DFT results

ωB97M-V/C-PCM//B3LYP-D4 run on aqueous Si(OSiH₃)₃-OSiH₃ + HF reaction (Si–O cleavage, SiO₂ cluster model), 3 additional explicit H₂O, etchant at 1 mol L⁻¹, associative reaction path (remark: this method missed its lab check) finished: Gibbs energy barrier at 25 °C (largest rise from the reactants or any minimum reached first) = 77.7 kJ/mol, log10 of the Eyring rate per bond in s⁻¹ (25 °C, 1 mol/L of etchant) = -0.8
DD-r2SCAN run on monoclinic HfO₂ in #14, N-H pair (Nᵢ–Hᵢ), spin-polarized, total moment 0 μB at charge state 0 and 1 μB at charge state -1 (remark: a lower electronic state was found; one charge is never the lowest (negative U); such values missed their lab check) finished: vertical photoionization energy (electron release from charge -1) = 5.41 eV
ωB97M-V//ωB97X-D3(BJ) run on C₂F₃⁺ formation from gas-phase C₂F₄ (e⁻ + C₂F₄ → C₂F₃⁺ + F + 2e⁻), parent molecule: tetrafluoroethylene (remark: a ground state's spin is unsure) finished: thermochemical threshold energy at 0 K = 15.37 eV
PBE0-D3(BJ) on r2SCAN+rVV10 geometries run on amorphous carbon-doped silicon oxide (SiCOH) with a methyl/Si molar ratio of unity (represented by Si₂₂C₂₂O₃₃H₆₆), reaction Si-O + HCl → Si-Cl + H-O of one molecule with one Si-O bond, at one 1.65 Å bond selected for a low product energy, attacked Si coordinated by 3 O and 1 C, leaving O by 2 Si, Si–O–Si angle 128° (remark: the same calculation in r2SCAN+rVV10 missed its lab check on reaction energies; the glass is a bond-switching model) finished: reaction energy (from the free gas and the empty glass, negative if favourable) = -0.33 eV
ωB97M-V//ωB97X-D3(BJ) run on dissociative electron ionisation of an isolated SeO₂Cl molecule giving neutral SeO₂, Cl⁺ and 2 outgoing electrons (remark: not checked against measurements) finished: thermochemical threshold energy at 0 K = 13.59 eV
PBE0-D3(BJ)/SMD//B3LYP-D4 run on the aqueous cleavage of the Ge-Ge bond of GeH(SiH3)2-GeH3 (a cluster model of SiGe) by water, 3 further explicit waters, in pure water, direct path with no adduct (remark: this method missed its lab check; ωB97M-V's barriers for Ge and SiGe are far above those from measured etch rates) finished: Gibbs energy barrier at 25 °C (largest rise from the reactants or any minimum reached first) = 184.9 kJ/mol, log10 of the Eyring rate per bond in s⁻¹ (25 °C, in pure water) = -19.6
r2SCAN+rVV10//rev-vdW-DF2 run on SiCl3I adsorbed on Si-terminated CoSi2(111) (remark: the same calculation in rev-vdW-DF2 missed its lab check) finished: adsorption energy (negative if bound) = -0.50 eV, formation energy (against HCl(g), SiH4(g), HI(g) and H2(g)) = -3.64 eV
r2SCAN on r2SCAN+rVV10 geometries run on bare α-Al₂O₃ (0001) substrate, surface O atom (bonded to 2 Al, and to C of the adsorbate; 0.5 Å above the adsorbate-free surface's top heavy atom) beside reacted CF2 (split into CF (on Al and O) and F (on Al)), θ = 0.73 nm⁻² (remark: other products may be lower) finished: Bader charge of O (ground state) = -1.41 e, Bader charge of O (with the core hole, counting its charge) = -0.83 e
DFT (LDA) run on wurtzite AlN with Zn on 4.17% of the cation sites and Ti on 4.17% of the cation sites, stress-free, one quasi-random Al44Zn2Ti2N48 cell (remark: the same calculation in r2SCAN+rVV10 missed its lab check) finished: optical permittivity perpendicular to c = 4.71, optical permittivity along c = 5.00
HISS run on orthorhombic Si₂N₂O in #36, Sn on the Si site, spin-polarized, total moment 1 μB at charge state -1 and 0 μB at charge state -2 (remark: one charge is never the lowest (negative U); this method missed its lab check) finished: transition level above valence band (-1/-2) = 5.09 eV, transition level below conduction band (-1/-2) = 2.34 eV
harmonic transition-state theory on r2SCAN+rVV10//rev-vdW-DF2 run on reaction SiCl* → Cl* + Si* on Sc/Si-terminated ScSi(010) (axes c < a < b) (remark: the same calculation in rev-vdW-DF2 missed its lab check on barriers; a bond is so stretched that an adsorbate may be little more than its pieces) finished: log10 of the forward rate constant in s⁻¹ (200 °C) = 12.4, log10 of the forward rate constant in s⁻¹ (300 °C) = 12.4, log10 of the forward rate constant in s⁻¹ (400 °C) = 12.4
harmonic transition-state theory on optB88-vdW//rev-vdW-DF2 run on *CH₃CH₂CHC → *CH₃CHCHC + *H over Co(0001) (remark: the same calculation in rev-vdW-DF2 missed its lab check on barriers) finished: log10 of the forward rate constant in s⁻¹ (200 °C) = 4.7, log10 of the forward rate constant in s⁻¹ (300 °C) = 6.1, log10 of the forward rate constant in s⁻¹ (400 °C) = 7.1, log10 of the backward rate constant in s⁻¹ (300 °C, per site at unit coverages) = 6.5
r2SCAN ΔSCF on r2SCAN+rVV10 geometries run on pristine Ru(0001), surface Ru atom (bonded to 9 Ru, and to F of the adsorbate; level with the adsorbate-free surface's top heavy atom; one of 8 alike) beside reacted NF3 (split into N (on Ru) and 3 × F (on Ru)), θ = 0.99 nm⁻² (remark: its lab check passed, but had no case like this; other products may be lower) finished: core-level Ru 3d5/2 binding energy (from the Fermi level, calibrated to one measured line) = 279.75 eV, core-level Ru 3d5/2 binding-energy shift (relative to the substrate's own line) = -0.25 eV, initial-state part of the Ru 3d5/2 shift (relative to the substrate's own line) = -0.17 eV, final-state (screening) part of the Ru 3d5/2 shift (relative to the substrate's own line) = -0.08 eV
r2SCAN+rVV10 on rescaled rev-vdW-DF2 geometries run on chlorine incorporated at one Al lattice site 2.8 Å beneath the RuAl(100) surface (Al-terminated) (remark: the same calculation in rev-vdW-DF2 missed its lab check on pure metals) finished: substitution energy (Cl taken from gaseous HCl minus ½ H2, Al returned to solid Al) = 4.99 eV, segregation energy (from the like site 5.8 Å deep, negative if this site is favored) = -0.27 eV
RPBE//rev-vdW-DF2 run on dissociation step *CH₃NCH → *CH₃ + *HCN on the (0001) facet of Ti₅Si₃ terminated by both Si and Ti (remark: not checked against measurements; its magnetic state may differ from rev-vdW-DF2's; the program warned about an electronic state) finished: reaction energy (each species adsorbed separately) = -1.63 eV
CCSD(T)//ωB97X-D3(BJ) run on gas-phase dissociative electron attachment e⁻ + AlMe3(CO) → AlMe3⁻ + CO (remark: not checked against measurements) finished: thermochemical threshold energy at 0 K = 0.31 eV